Li4RhAlGe2 in P-4m2; r2SCAN; cell volume per atom 14 Å3/atom